Relaxed structures from a DFT study of ZnEt2 adsorbed on Pt(111), with a quarter layer of O in fcc hollows (2×2)

They can include metastable forms and reference structures, such as a clean host or a free molecule. Learned potentials proposed many of the starting structures, and made any amorphous part.

A slab (C4H10O4Pt64Zn), relaxed in r2SCAN+rVV10 with the first 32 atoms held:
83
Lattice="11.1024 0 0 -5.5512 9.615 0 0 0 32" pbc="T T F"
Pt 0 1.603 5
Pt 2.776 1.603 5
Pt 5.551 1.603 5
Pt 8.327 1.603 5
Pt -1.388 4.006 5
Pt 1.388 4.006 5
Pt 4.163 4.006 5
Pt 6.939 4.006 5
Pt -2.776 6.41 5
Pt 0 6.41 5
Pt 2.776 6.41 5
Pt 5.551 6.41 5
Pt -4.163 8.814 5
Pt -1.388 8.814 5
Pt 1.388 8.814 5
Pt 4.163 8.814 5
Pt 1.388 0.801 7.266
Pt 4.163 0.801 7.266
Pt 6.939 0.801 7.266
Pt 9.715 0.801 7.266
Pt 0 3.205 7.266
Pt 2.776 3.205 7.266
Pt 5.551 3.205 7.266
Pt 8.327 3.205 7.266
Pt -1.388 5.609 7.266
Pt 1.388 5.609 7.266
Pt 4.163 5.609 7.266
Pt 6.939 5.609 7.266
Pt -2.776 8.012 7.266
Pt 0 8.012 7.266
Pt 2.776 8.012 7.266
Pt 5.551 8.012 7.266
Pt -1.351 2.379 9.504
Pt 4.204 2.377 9.498
Pt -2.743 4.786 9.511
Pt 0.042 4.78 9.489
Pt 2.806 4.787 9.497
Pt 5.594 4.787 9.498
Pt -4.13 7.189 9.495
Pt 1.426 7.193 9.495
Pt -5.527 9.604 9.503
Pt -2.739 9.602 9.491
Pt 0.039 9.597 9.519
Pt 2.803 9.591 9.518
Pt 1.429 2.379 9.63
Pt 6.981 2.383 9.629
Pt -1.362 7.193 9.615
Pt 4.212 7.192 9.619
Pt 4.221 3.976 11.736
Pt -4.112 8.788 11.735
Pt -1.325 3.974 11.759
Pt -0.017 6.406 11.791
Pt 2.887 6.404 11.813
Pt -1.361 8.738 11.845
Pt 1.459 8.796 11.799
Pt 0.107 1.603 11.875
Pt 2.784 1.601 11.856
Pt 5.65 1.615 11.873
Pt 8.337 1.613 11.864
Pt 1.445 3.916 11.857
Pt 6.987 3.922 11.874
Pt -2.693 6.416 11.857
Pt 5.561 6.408 11.851
Pt 4.23 8.734 11.865
O 4.219 0.77 13.013
O 9.775 0.774 13.016
O 1.445 5.605 13.021
O 6.991 5.582 13.016
H 0.801 8.384 13.534
H -1.062 4.064 13.918
H 2.5 8.045 14.231
C 1.463 8.304 14.464
H -2.252 5.02 14.817
H 7.45 0.769 14.922
C -1.391 4.362 14.945
Zn 0.607 6.546 14.875
C 1.332 9.539 15.324
H 5.842 0.235 15.424
H -1.738 3.432 15.408
C -0.255 5.016 15.718
H 0.551 4.295 15.894
H 1.724 9.339 16.325
H -0.614 5.335 16.702

A slab (C4H10O4Pt64Zn), relaxed in r2SCAN+rVV10 with the first 32 atoms held:
83
Lattice="11.1024 0 0 -5.5512 9.615 0 0 0 32" pbc="T T F"
Pt 0 1.603 5
Pt 2.776 1.603 5
Pt 5.551 1.603 5
Pt 8.327 1.603 5
Pt -1.388 4.006 5
Pt 1.388 4.006 5
Pt 4.163 4.006 5
Pt 6.939 4.006 5
Pt -2.776 6.41 5
Pt 0 6.41 5
Pt 2.776 6.41 5
Pt 5.551 6.41 5
Pt -4.163 8.814 5
Pt -1.388 8.814 5
Pt 1.388 8.814 5
Pt 4.163 8.814 5
Pt 1.388 0.801 7.266
Pt 4.163 0.801 7.266
Pt 6.939 0.801 7.266
Pt 9.715 0.801 7.266
Pt 0 3.205 7.266
Pt 2.776 3.205 7.266
Pt 5.551 3.205 7.266
Pt 8.327 3.205 7.266
Pt -1.388 5.609 7.266
Pt 1.388 5.609 7.266
Pt 4.163 5.609 7.266
Pt 6.939 5.609 7.266
Pt -2.776 8.012 7.266
Pt 0 8.012 7.266
Pt 2.776 8.012 7.266
Pt 5.551 8.012 7.266
Pt -1.349 2.381 9.504
Pt 4.207 2.387 9.509
Pt -2.743 4.787 9.512
Pt 0.036 4.788 9.494
Pt 2.81 4.788 9.505
Pt 5.588 4.78 9.509
Pt -4.123 7.18 9.494
Pt 1.424 7.186 9.489
Pt -5.519 9.595 9.505
Pt -2.73 9.59 9.493
Pt 0.031 9.599 9.507
Pt 2.818 9.595 9.499
Pt 1.428 2.368 9.617
Pt 6.982 2.377 9.626
Pt -1.349 7.19 9.627
Pt 4.212 7.193 9.619
Pt -4.105 8.776 11.736
Pt 1.446 8.779 11.737
Pt 2.78 1.579 11.834
Pt 1.432 3.903 11.821
Pt -1.327 3.976 11.762
Pt 4.234 3.969 11.779
Pt 0.002 6.416 11.841
Pt 2.878 6.429 11.823
Pt 5.567 6.417 11.849
Pt 0.101 1.589 11.864
Pt 5.661 1.593 11.876
Pt 8.333 1.594 11.854
Pt 6.998 3.913 11.875
Pt -2.676 6.416 11.868
Pt -1.337 8.727 11.87
Pt 4.217 8.73 11.87
O 4.216 0.768 13.012
O 9.772 0.768 13.014
O 1.459 5.577 13.015
O 6.999 5.576 13.01
H 3.765 4.447 13.559
H -1.184 4.143 13.844
H 3.848 2.838 14.438
C 3.726 3.916 14.572
H -1.06 2.692 14.855
C -1.137 3.779 14.907
Zn 1.796 4.26 14.857
H 5.802 4.256 15.136
H -2.117 4.039 15.321
C 4.792 4.507 15.473
H 4.723 5.596 15.523
C 0.017 4.427 15.649
H -0.151 5.504 15.753
H 4.684 4.115 16.488
H 0.08 4.015 16.662

A slab (C4H10O4Pt64Zn), relaxed in r2SCAN+rVV10 with the first 32 atoms held:
83
Lattice="11.1024 0 0 -5.5512 9.615 0 0 0 32" pbc="T T F"
Pt 0 1.603 5
Pt 2.776 1.603 5
Pt 5.551 1.603 5
Pt 8.327 1.603 5
Pt -1.388 4.006 5
Pt 1.388 4.006 5
Pt 4.163 4.006 5
Pt 6.939 4.006 5
Pt -2.776 6.41 5
Pt 0 6.41 5
Pt 2.776 6.41 5
Pt 5.551 6.41 5
Pt -4.163 8.814 5
Pt -1.388 8.814 5
Pt 1.388 8.814 5
Pt 4.163 8.814 5
Pt 1.388 0.801 7.266
Pt 4.163 0.801 7.266
Pt 6.939 0.801 7.266
Pt 9.715 0.801 7.266
Pt 0 3.205 7.266
Pt 2.776 3.205 7.266
Pt 5.551 3.205 7.266
Pt 8.327 3.205 7.266
Pt -1.388 5.609 7.266
Pt 1.388 5.609 7.266
Pt 4.163 5.609 7.266
Pt 6.939 5.609 7.266
Pt -2.776 8.012 7.266
Pt 0 8.012 7.266
Pt 2.776 8.012 7.266
Pt 5.551 8.012 7.266
Pt -1.351 2.372 9.501
Pt 4.206 2.381 9.507
Pt -2.741 4.781 9.509
Pt 0.051 4.773 9.518
Pt 2.802 4.779 9.525
Pt 5.588 4.776 9.499
Pt -4.118 7.171 9.505
Pt 1.43 7.183 9.492
Pt -5.512 9.586 9.505
Pt -2.728 9.591 9.501
Pt 0.036 9.59 9.515
Pt 2.819 9.587 9.505
Pt 1.434 2.366 9.632
Pt 6.98 2.371 9.617
Pt -1.374 7.199 9.576
Pt 4.236 7.194 9.578
Pt -1.332 3.976 11.748
Pt -4.103 8.753 11.738
Pt 0.104 1.576 11.825
Pt 2.783 1.578 11.821
Pt 4.209 3.971 11.776
Pt 0.086 6.365 11.791
Pt 2.791 6.363 11.823
Pt 5.543 6.398 11.828
Pt 1.448 8.739 11.764
Pt 5.653 1.588 11.871
Pt 8.328 1.579 11.855
Pt 6.988 3.901 11.864
Pt 1.413 3.992 11.925
Pt -2.638 6.406 11.867
Pt -1.317 8.686 11.869
Pt 4.197 8.679 11.87
O 4.22 0.749 13.002
O 9.776 0.744 12.994
O 7.006 5.566 12.986
O 1.56 4.255 13.973
Zn 3.352 5.043 14.021
H -1.067 3.534 14.08
H 1.085 2.309 14.521
H 5.36 7.41 14.573
C 0.932 3.337 14.871
C -0.535 3.648 15.04
H 5.51 4.995 15.27
H -0.682 4.672 15.386
C 4.597 5.568 15.446
C 4.875 7.063 15.49
H 3.964 7.654 15.615
H -0.996 2.955 15.747
H 1.458 3.445 15.828
H 5.544 7.311 16.322
H 4.142 5.212 16.376

A slab (C4H10O4Pt64Zn), relaxed in r2SCAN+rVV10 with the first 32 atoms held:
83
Lattice="11.1024 0 0 -5.5512 9.615 0 0 0 32" pbc="T T F"
Pt 0 1.603 5
Pt 2.776 1.603 5
Pt 5.551 1.603 5
Pt 8.327 1.603 5
Pt -1.388 4.006 5
Pt 1.388 4.006 5
Pt 4.163 4.006 5
Pt 6.939 4.006 5
Pt -2.776 6.41 5
Pt 0 6.41 5
Pt 2.776 6.41 5
Pt 5.551 6.41 5
Pt -4.163 8.814 5
Pt -1.388 8.814 5
Pt 1.388 8.814 5
Pt 4.163 8.814 5
Pt 1.388 0.801 7.266
Pt 4.163 0.801 7.266
Pt 6.939 0.801 7.266
Pt 9.715 0.801 7.266
Pt 0 3.205 7.266
Pt 2.776 3.205 7.266
Pt 5.551 3.205 7.266
Pt 8.327 3.205 7.266
Pt -1.388 5.609 7.266
Pt 1.388 5.609 7.266
Pt 4.163 5.609 7.266
Pt 6.939 5.609 7.266
Pt -2.776 8.012 7.266
Pt 0 8.012 7.266
Pt 2.776 8.012 7.266
Pt 5.551 8.012 7.266
Pt -1.349 2.378 9.498
Pt 4.2 2.409 9.542
Pt -2.746 4.787 9.501
Pt 0.056 4.779 9.501
Pt 2.822 4.773 9.55
Pt 5.57 4.773 9.526
Pt -4.125 7.184 9.488
Pt 1.429 7.18 9.487
Pt -5.519 9.599 9.505
Pt -2.73 9.61 9.496
Pt 0.026 9.605 9.497
Pt 2.817 9.597 9.493
Pt 1.434 2.383 9.649
Pt 6.976 2.386 9.619
Pt -1.347 7.184 9.607
Pt 4.203 7.186 9.618
Pt -1.335 3.973 11.728
Pt -4.105 8.779 11.724
Pt 1.445 8.782 11.719
Pt 5.647 1.6 11.849
Pt 8.314 1.602 11.843
Pt 0.002 6.413 11.829
Pt 2.871 6.414 11.846
Pt 5.57 6.414 11.821
Pt -1.332 8.708 11.844
Pt 0.068 1.583 11.858
Pt 2.804 1.584 11.869
Pt 1.435 3.935 11.913
Pt 6.985 3.929 11.856
Pt -2.669 6.409 11.854
Pt 4.204 8.72 11.856
Pt 4.225 3.993 12
O 4.253 0.716 13.011
O 9.721 0.745 13.017
O 1.43 5.636 13.024
O 7.006 5.59 13.003
Zn 1.376 2.351 13.926
C 4.262 4.245 14.074
H 4.755 5.209 14.216
H 3.211 4.358 14.354
H 6.002 3.062 14.605
H 4.471 2.188 14.763
C 4.948 3.163 14.87
H -4.472 9.271 15.2
H 2.794 0.049 15.263
C 1.83 0.238 15.743
C 1.486 1.727 15.763
H 4.902 3.441 15.931
H 0.519 1.914 16.235
H 2.24 2.313 16.292
H -3.667 9.446 16.758

A slab (C4H10O4Pt64Zn), relaxed in r2SCAN+rVV10 with the first 32 atoms held:
83
Lattice="11.1024 0 0 -5.5512 9.615 0 0 0 32" pbc="T T F"
Pt 0 1.603 5
Pt 2.776 1.603 5
Pt 5.551 1.603 5
Pt 8.327 1.603 5
Pt -1.388 4.006 5
Pt 1.388 4.006 5
Pt 4.163 4.006 5
Pt 6.939 4.006 5
Pt -2.776 6.41 5
Pt 0 6.41 5
Pt 2.776 6.41 5
Pt 5.551 6.41 5
Pt -4.163 8.814 5
Pt -1.388 8.814 5
Pt 1.388 8.814 5
Pt 4.163 8.814 5
Pt 1.388 0.801 7.266
Pt 4.163 0.801 7.266
Pt 6.939 0.801 7.266
Pt 9.715 0.801 7.266
Pt 0 3.205 7.266
Pt 2.776 3.205 7.266
Pt 5.551 3.205 7.266
Pt 8.327 3.205 7.266
Pt -1.388 5.609 7.266
Pt 1.388 5.609 7.266
Pt 4.163 5.609 7.266
Pt 6.939 5.609 7.266
Pt -2.776 8.012 7.266
Pt 0 8.012 7.266
Pt 2.776 8.012 7.266
Pt 5.551 8.012 7.266
Pt -1.347 2.405 9.527
Pt 4.196 2.377 9.493
Pt -2.725 4.778 9.54
Pt 2.794 4.789 9.498
Pt 5.596 4.789 9.487
Pt -4.116 7.182 9.496
Pt 1.408 7.169 9.502
Pt -5.521 9.603 9.501
Pt -2.735 9.595 9.5
Pt 0.028 9.596 9.502
Pt 2.816 9.594 9.487
Pt 1.419 2.383 9.62
Pt 6.978 2.381 9.617
Pt 0.012 4.781 9.553
Pt -1.346 7.182 9.648
Pt 4.203 7.191 9.606
Pt 4.216 3.973 11.719
Pt -4.114 8.791 11.733
Pt 1.441 8.777 11.72
Pt 2.765 1.617 11.846
Pt 8.33 1.585 11.815
Pt 6.978 3.92 11.845
Pt 2.889 6.414 11.84
Pt 5.544 6.41 11.831
Pt 0.086 1.604 11.863
Pt 5.648 1.613 11.855
Pt 1.433 3.927 11.85
Pt -2.709 6.398 11.865
Pt 0.011 6.403 11.921
Pt 4.213 8.723 11.853
Pt -1.346 8.765 11.854
Pt -1.347 3.962 12.001
O 4.209 0.822 13.016
O 9.759 0.754 13.003
O 1.512 5.571 13.018
O 6.939 5.564 13.017
Zn -1.327 7.241 13.927
C -1.568 3.807 14.073
H 9.003 2.864 14.215
H -2.247 4.624 14.335
H 0.377 3.022 14.633
H 0.25 4.777 14.79
C -0.3 3.841 14.888
H -4.043 7.733 15.087
H -3.175 9.266 15.123
C -3.291 8.307 15.635
C -1.964 7.556 15.736
H -0.572 3.724 15.946
H -2.075 6.594 16.241
H -1.208 8.133 16.273
H -3.703 8.516 16.628

A slab (C4H10O4Pt64Zn), relaxed in r2SCAN+rVV10 with the first 32 atoms held:
83
Lattice="11.1024 0 0 -5.5512 9.615 0 0 0 32" pbc="T T F"
Pt 0 1.603 5
Pt 2.776 1.603 5
Pt 5.551 1.603 5
Pt 8.327 1.603 5
Pt -1.388 4.006 5
Pt 1.388 4.006 5
Pt 4.163 4.006 5
Pt 6.939 4.006 5
Pt -2.776 6.41 5
Pt 0 6.41 5
Pt 2.776 6.41 5
Pt 5.551 6.41 5
Pt -4.163 8.814 5
Pt -1.388 8.814 5
Pt 1.388 8.814 5
Pt 4.163 8.814 5
Pt 1.388 0.801 7.266
Pt 4.163 0.801 7.266
Pt 6.939 0.801 7.266
Pt 9.715 0.801 7.266
Pt 0 3.205 7.266
Pt 2.776 3.205 7.266
Pt 5.551 3.205 7.266
Pt 8.327 3.205 7.266
Pt -1.388 5.609 7.266
Pt 1.388 5.609 7.266
Pt 4.163 5.609 7.266
Pt 6.939 5.609 7.266
Pt -2.776 8.012 7.266
Pt 0 8.012 7.266
Pt 2.776 8.012 7.266
Pt 5.551 8.012 7.266
Pt -1.347 2.405 9.527
Pt 4.195 2.377 9.493
Pt -2.725 4.777 9.539
Pt 2.793 4.789 9.498
Pt 5.596 4.789 9.487
Pt -4.116 7.181 9.496
Pt 1.408 7.169 9.501
Pt -5.521 9.603 9.501
Pt -2.735 9.594 9.5
Pt 0.028 9.595 9.502
Pt 2.816 9.593 9.487
Pt 1.419 2.383 9.62
Pt 6.977 2.38 9.617
Pt 0.012 4.78 9.553
Pt -1.346 7.182 9.648
Pt 4.203 7.191 9.606
Pt 4.216 3.972 11.718
Pt -4.114 8.79 11.733
Pt 1.441 8.777 11.72
Pt 2.765 1.616 11.847
Pt 8.33 1.584 11.815
Pt 6.978 3.919 11.844
Pt 2.889 6.414 11.84
Pt 5.543 6.409 11.832
Pt 0.086 1.604 11.863
Pt 5.648 1.612 11.855
Pt 1.433 3.927 11.851
Pt -2.71 6.397 11.864
Pt 0.011 6.402 11.919
Pt 4.213 8.723 11.853
Pt -1.347 8.764 11.857
Pt -1.347 3.962 12
O 4.208 0.822 13.016
O 9.758 0.753 13.003
O 1.511 5.571 13.018
O 6.939 5.563 13.016
Zn -1.326 7.241 13.927
C -1.57 3.808 14.072
H 9.003 2.864 14.214
H -2.251 4.623 14.332
H 0.376 3.027 14.633
H 0.245 4.782 14.791
C -0.303 3.844 14.888
H -3.378 9.045 15.141
H -4.06 7.421 15.153
C -1.959 7.499 15.746
C -3.367 8.088 15.671
H -0.575 3.726 15.945
H -1.944 6.537 16.265
H -1.263 8.168 16.257
H -3.774 8.268 16.672

A slab (C4H10O4Pt64Zn), relaxed in r2SCAN+rVV10 with the first 32 atoms held:
83
Lattice="11.1024 0 0 -5.5512 9.615 0 0 0 32" pbc="T T F"
Pt 0 1.603 5
Pt 2.776 1.603 5
Pt 5.551 1.603 5
Pt 8.327 1.603 5
Pt -1.388 4.006 5
Pt 1.388 4.006 5
Pt 4.163 4.006 5
Pt 6.939 4.006 5
Pt -2.776 6.41 5
Pt 0 6.41 5
Pt 2.776 6.41 5
Pt 5.551 6.41 5
Pt -4.163 8.814 5
Pt -1.388 8.814 5
Pt 1.388 8.814 5
Pt 4.163 8.814 5
Pt 1.388 0.801 7.266
Pt 4.163 0.801 7.266
Pt 6.939 0.801 7.266
Pt 9.715 0.801 7.266
Pt 0 3.205 7.266
Pt 2.776 3.205 7.266
Pt 5.551 3.205 7.266
Pt 8.327 3.205 7.266
Pt -1.388 5.609 7.266
Pt 1.388 5.609 7.266
Pt 4.163 5.609 7.266
Pt 6.939 5.609 7.266
Pt -2.776 8.012 7.266
Pt 0 8.012 7.266
Pt 2.776 8.012 7.266
Pt 5.551 8.012 7.266
Pt -1.344 2.379 9.501
Pt 4.202 2.379 9.504
Pt -2.741 4.779 9.507
Pt 0.041 4.798 9.524
Pt 2.804 4.788 9.509
Pt 5.59 4.783 9.503
Pt -4.123 7.183 9.495
Pt 1.414 7.175 9.523
Pt -5.523 9.597 9.516
Pt -2.73 9.589 9.499
Pt 0.04 9.594 9.509
Pt 2.818 9.585 9.5
Pt 1.43 2.348 9.581
Pt 6.983 2.373 9.611
Pt -1.354 7.191 9.624
Pt 4.229 7.2 9.58
Pt -4.122 8.785 11.737
Pt 1.452 8.755 11.75
Pt 2.768 1.614 11.847
Pt 8.334 1.587 11.845
Pt -1.317 3.962 11.752
Pt 1.454 3.992 11.836
Pt 4.207 3.976 11.762
Pt -2.688 6.414 11.814
Pt 2.814 6.351 11.836
Pt 5.531 6.404 11.843
Pt -1.346 8.726 11.832
Pt 0.127 1.622 11.872
Pt 5.657 1.595 11.865
Pt 6.987 3.907 11.863
Pt 0.063 6.36 11.934
Pt 4.2 8.687 11.87
O 4.218 0.769 12.999
O 9.781 0.758 12.982
O 6.992 5.57 12.995
H -1.519 4.289 14.039
O 0.31 6.373 13.992
Zn 1.958 5.29 14.06
H 4.458 3.4 14.33
H -1.651 6.763 14.489
H 5.024 5.005 14.792
C -0.811 6.163 14.855
C -1.202 4.713 15.008
C 4.444 4.146 15.136
H -0.372 4.109 15.382
C 3.023 4.527 15.518
H -2.048 4.613 15.692
H -0.505 6.577 15.825
H 2.455 3.654 15.856
H 4.985 3.701 15.98
H 3.007 5.266 16.325

A slab (C4H10O4Pt64Zn), relaxed in r2SCAN+rVV10 with the first 32 atoms held:
83
Lattice="11.1024 0 0 -5.5512 9.615 0 0 0 32" pbc="T T F"
Pt 0 1.603 5
Pt 2.776 1.603 5
Pt 5.551 1.603 5
Pt 8.327 1.603 5
Pt -1.388 4.006 5
Pt 1.388 4.006 5
Pt 4.163 4.006 5
Pt 6.939 4.006 5
Pt -2.776 6.41 5
Pt 0 6.41 5
Pt 2.776 6.41 5
Pt 5.551 6.41 5
Pt -4.163 8.814 5
Pt -1.388 8.814 5
Pt 1.388 8.814 5
Pt 4.163 8.814 5
Pt 1.388 0.801 7.266
Pt 4.163 0.801 7.266
Pt 6.939 0.801 7.266
Pt 9.715 0.801 7.266
Pt 0 3.205 7.266
Pt 2.776 3.205 7.266
Pt 5.551 3.205 7.266
Pt 8.327 3.205 7.266
Pt -1.388 5.609 7.266
Pt 1.388 5.609 7.266
Pt 4.163 5.609 7.266
Pt 6.939 5.609 7.266
Pt -2.776 8.012 7.266
Pt 0 8.012 7.266
Pt 2.776 8.012 7.266
Pt 5.551 8.012 7.266
Pt -1.339 2.381 9.504
Pt 4.206 2.382 9.498
Pt -2.733 4.788 9.514
Pt 0.048 4.788 9.504
Pt 2.809 4.804 9.528
Pt 5.596 4.781 9.499
Pt -4.114 7.183 9.498
Pt 1.439 7.182 9.522
Pt -5.507 9.595 9.502
Pt -2.719 9.594 9.506
Pt 0.041 9.594 9.509
Pt 2.821 9.594 9.499
Pt 1.441 2.352 9.58
Pt 6.987 2.381 9.612
Pt -1.364 7.202 9.581
Pt 4.22 7.187 9.629
Pt 4.213 3.976 11.744
Pt -4.082 8.788 11.736
Pt 1.447 8.769 11.747
Pt 2.78 1.619 11.843
Pt 8.345 1.604 11.846
Pt -1.299 3.982 11.767
Pt 1.446 4 11.836
Pt 0.078 6.362 11.836
Pt 5.582 6.41 11.816
Pt 4.24 8.73 11.819
Pt 0.136 1.634 11.868
Pt 5.664 1.607 11.861
Pt 7.002 3.918 11.864
Pt -2.633 6.413 11.866
Pt 2.827 6.372 11.933
Pt -1.317 8.699 11.864
O 4.23 0.768 12.988
O 9.793 0.771 12.989
O 7.014 5.576 12.999
O 2.711 6.159 13.992
H 1.832 8.787 14.046
Zn 0.947 5.28 14.06
H -1.983 4.158 14.367
H 4.038 7.654 14.485
H -0.911 2.805 14.738
C 3.099 7.23 14.855
C 2.044 8.299 15.014
C -1.32 3.738 15.134
H 1.106 7.886 15.393
C -0.228 4.721 15.526
H 2.388 9.079 15.697
H 3.307 6.756 15.823
H -0.652 5.65 15.92
H -1.957 3.479 15.988
H 0.429 4.305 16.296

A slab (C4H10O4Pt64Zn), relaxed in rev-vdW-DF2 with the first 32 atoms held:
83
Lattice="11.1835 0 0 -5.5917 9.6852 0 0 0 32.2336" pbc="T T F"
Pt 0 1.615 5.037
Pt 2.796 1.615 5.037
Pt 5.591 1.615 5.037
Pt 8.388 1.615 5.037
Pt -1.398 4.035 5.037
Pt 1.398 4.035 5.037
Pt 4.193 4.035 5.037
Pt 6.99 4.035 5.037
Pt -2.796 6.457 5.037
Pt 0 6.457 5.037
Pt 2.796 6.457 5.037
Pt 5.592 6.457 5.037
Pt -4.193 8.878 5.037
Pt -1.398 8.878 5.037
Pt 1.398 8.878 5.037
Pt 4.193 8.878 5.037
Pt 1.398 0.807 7.319
Pt 4.193 0.807 7.319
Pt 6.99 0.807 7.319
Pt 9.786 0.807 7.319
Pt 0 3.228 7.319
Pt 2.796 3.228 7.319
Pt 5.592 3.228 7.319
Pt 8.388 3.228 7.319
Pt -1.398 5.65 7.319
Pt 1.398 5.65 7.319
Pt 4.193 5.65 7.319
Pt 6.99 5.65 7.319
Pt -2.796 8.07 7.319
Pt 0 8.07 7.319
Pt 2.796 8.07 7.319
Pt 5.592 8.07 7.319
Pt -1.368 2.401 9.571
Pt 4.226 2.398 9.566
Pt -2.77 4.826 9.578
Pt 0.035 4.821 9.56
Pt 2.819 4.826 9.567
Pt 5.627 4.826 9.566
Pt -4.167 7.245 9.563
Pt 1.43 7.248 9.561
Pt -5.572 9.677 9.573
Pt -2.765 9.675 9.562
Pt 0.03 9.671 9.582
Pt 2.823 9.668 9.576
Pt 1.431 2.401 9.697
Pt 7.023 2.405 9.694
Pt -1.376 7.25 9.683
Pt 4.233 7.248 9.688
Pt -1.346 4.01 11.838
Pt 4.241 4.01 11.816
Pt -4.151 8.856 11.816
Pt 2.794 1.617 11.939
Pt 8.385 1.626 11.941
Pt 1.444 3.951 11.941
Pt -2.718 6.467 11.939
Pt -0.02 6.459 11.883
Pt 2.896 6.457 11.908
Pt 5.592 6.46 11.935
Pt -1.373 8.805 11.933
Pt 4.244 8.801 11.947
Pt 1.452 8.859 11.858
Pt 0.094 1.619 11.956
Pt 5.681 1.628 11.951
Pt 7.029 3.957 11.952
O 4.243 0.779 13.109
O 9.833 0.784 13.109
O 1.445 5.644 13.111
O 7.037 5.626 13.11
H 0.962 8.45 13.723
H -1.167 4.196 14.051
H 2.546 8.143 14.594
C 1.471 8.336 14.743
C -1.398 4.391 15.134
H -2.258 5.076 15.146
Zn 0.632 6.573 15.146
H 7.341 0.762 15.225
H -1.729 3.417 15.534
H 5.734 0.126 15.645
C 1.212 9.56 15.601
H 0.631 4.196 15.891
C -0.183 4.94 15.873
H 1.563 9.388 16.631
H -0.445 5.157 16.922

A slab (C4H10O4Pt64Zn), relaxed in vdW-DF2 with the first 32 atoms held:
83
Lattice="11.6431 0 0 -5.8215 10.0832 0 0 0 33.5584" pbc="T T F"
Pt 0 1.681 5.244
Pt 2.911 1.681 5.244
Pt 5.821 1.681 5.244
Pt 8.732 1.681 5.244
Pt -1.456 4.201 5.244
Pt 1.456 4.201 5.244
Pt 4.366 4.201 5.244
Pt 7.277 4.201 5.244
Pt -2.911 6.722 5.244
Pt 0 6.722 5.244
Pt 2.911 6.722 5.244
Pt 5.821 6.722 5.244
Pt -4.366 9.243 5.244
Pt -1.456 9.243 5.244
Pt 1.456 9.243 5.244
Pt 4.366 9.243 5.244
Pt 1.456 0.84 7.62
Pt 4.366 0.84 7.62
Pt 7.277 0.84 7.62
Pt 10.188 0.84 7.62
Pt 0 3.361 7.62
Pt 2.911 3.361 7.62
Pt 5.821 3.361 7.62
Pt 8.732 3.361 7.62
Pt -1.456 5.882 7.62
Pt 1.456 5.882 7.62
Pt 4.366 5.882 7.62
Pt 7.277 5.882 7.62
Pt -2.911 8.402 7.62
Pt 0 8.402 7.62
Pt 2.911 8.402 7.62
Pt 5.821 8.402 7.62
Pt 0.051 5.013 9.95
Pt -1.413 2.487 9.962
Pt 4.412 2.487 9.961
Pt -2.879 5.02 9.973
Pt 2.944 5.02 9.968
Pt 5.872 5.018 9.961
Pt -4.327 7.533 9.958
Pt 1.503 7.535 9.951
Pt -5.792 10.069 9.973
Pt -2.865 10.068 9.956
Pt 0.038 10.066 9.976
Pt 2.959 10.063 9.962
Pt 1.506 2.49 10.084
Pt 7.326 2.494 10.086
Pt -1.42 7.54 10.068
Pt 4.423 7.536 10.078
Pt -1.379 4.157 12.297
Pt 4.44 4.156 12.296
Pt -4.297 9.207 12.293
Pt 1.539 9.208 12.308
Pt -0.027 6.731 12.392
Pt 3.072 6.729 12.444
Pt 0.155 1.693 12.489
Pt 2.897 1.69 12.473
Pt 5.974 1.697 12.489
Pt 8.717 1.695 12.474
Pt 1.526 4.062 12.476
Pt 7.342 4.067 12.485
Pt -2.771 6.738 12.469
Pt 5.811 6.729 12.467
Pt -1.398 9.114 12.461
Pt 4.438 9.107 12.484
O 4.437 0.794 13.541
O 10.26 0.8 13.541
O 7.351 5.844 13.545
O 1.516 5.862 13.529
H 1.372 8.662 14.552
H -1.228 4.42 14.821
C 1.405 8.552 15.657
C -1.187 4.391 15.922
Zn 0.821 6.636 15.926
H 2.456 8.63 15.954
H -0.491 9.601 15.991
H 6.75 0.553 16.125
H 0.974 4.112 16.082
H -1.443 3.365 16.211
H -1.981 5.048 16.287
C 0.546 9.631 16.336
C 0.202 4.796 16.45
H 0.543 9.51 17.423
H 0.223 4.763 17.543
